We ran r2SCAN on Sc8As4S3 [C2/m] and found that its net magnetic moment μ is 0.0 Bohr magnetons per atom.
We ran r2SCAN on LiNbO3-type FeScO3 [R3c] and found that its net magnetic moment μ is 0.0 Bohr magnetons per atom.
We ran r2SCAN on Zn2Ga2O5 [Pbca] and found that its net magnetic moment μ is 0.0 Bohr magnetons per atom.
We ran r2SCAN+rVV10 on Cd3Bi4Sb2 [P-1] and found that its net magnetic moment μ is 0.0 Bohr magnetons per atom.
When alpha-GaGeTe is calculated with r2SCAN+rVV10, the net magnetic moment μ is 0.0 Bohr magnetons per atom.
We ran r2SCAN on scheelite-type AgTcO4 and found that its net magnetic moment μ is 0.0 Bohr magnetons per atom.
When Ti3PdZn2 [Pmmm] is calculated with r2SCAN, the net magnetic moment μ is 0.0 Bohr magnetons per atom.
We ran HSE06 on ordered Ga0.25Al1.75Ge2O7 [P1] and found that its net magnetic moment μ is 0.0 Bohr magnetons per atom.
We ran PBEsol on TiCr3Ge2C2 [P3m1] (remark: the magnetic order is undecided) and found that its net magnetic moment μ is 0.0 Bohr magnetons per atom.
We ran r2SCAN+U on NiMnV4O12 [C2] and found that its net magnetic moment μ is 0.4 Bohr magnetons per atom.
We ran r2SCAN on Y2Cu3Si [P2_1/m] and found that its net magnetic moment μ is 0.0 Bohr magnetons per atom.
When Nd2MgZrO6 [P2_1/c] is calculated with r2SCAN (remark: 4f moments left out), the net magnetic moment μ is 0.0 Bohr magnetons per atom.
We ran r2SCAN on Sr3Te2O9 [P6_3/mmc] and found that its net magnetic moment μ is 0.0 Bohr magnetons per atom.
When Pr2Mo4O15 [P-1] is calculated with HSE06 (remark: 4f moments left out), the net magnetic moment μ is 0.0 Bohr magnetons per atom.
When YBiO4 [P2/c] is calculated with r2SCAN, the net magnetic moment μ is 0.0 Bohr magnetons per atom.
We ran r2SCAN on tetragonal trirutile CrTa2O6 and found that its net magnetic moment μ is 0.0 Bohr magnetons per atom.
We ran HSEsol on Rb24PbCd7I40 [I-4m2] and found that its net magnetic moment μ is 0.0 Bohr magnetons per atom.
When cubic spinel ZnIn2O4 is calculated with r2SCAN, the net magnetic moment μ is 0.0 Bohr magnetons per atom.
When Ag2CdSnSeS3 [Pc] is calculated with r2SCAN+rVV10, the net magnetic moment μ is 0.0 Bohr magnetons per atom.
We ran r2SCAN+rVV10 on Cu3TiS4 [I-42m] and found that its net magnetic moment μ is 0.1 Bohr magnetons per atom.
When Ca2Mg3Al [P6_3/mmc] is calculated with r2SCAN+rVV10, the net magnetic moment μ is 0.0 Bohr magnetons per atom.
When Sr4Pd3Ge [Amm2] is calculated with r2SCAN, the net magnetic moment μ is 0.0 Bohr magnetons per atom.
We ran r2SCAN+rVV10 on Ni5Se8 [F-43m] and found that its net magnetic moment μ is 0.0 Bohr magnetons per atom.
We ran r2SCAN on Sc2Se2S [C2/m] and found that its net magnetic moment μ is 0.0 Bohr magnetons per atom.
We ran r2SCAN on Zr2Zn2Al [Fdd2] (remark: the magnetic order is undecided) and found that its net magnetic moment μ is 0.1 Bohr magnetons per atom.
When RuZn3 [I4/mmm] is calculated with r2SCAN, the net magnetic moment μ is 0.0 Bohr magnetons per atom.
We ran r2SCAN+U on Ba24Mn7O36(AsO4) [Imm2] (remark: the magnetic order is undecided) and found that its net magnetic moment μ is 0.0 Bohr magnetons per atom.
We ran r2SCAN on SrNiIn4 [Cmcm] and found that its net magnetic moment μ is 0.0 Bohr magnetons per atom.
We ran r2SCAN on Co3Pt7 [C2/m] and found that its net magnetic moment μ is 0.9 Bohr magnetons per atom.
We ran r2SCAN+U+rVV10 on CoMo3Sb4O4F36 [P1] (remark: the magnetic order is undecided) and found that its net magnetic moment μ is 0.1 Bohr magnetons per atom.
When ScPd [Pm-3m] is calculated with r2SCAN, the net magnetic moment μ is 0.0 Bohr magnetons per atom.
We ran PBEsol on La3Co [Pnma] and found that its net magnetic moment μ is 0.0 Bohr magnetons per atom.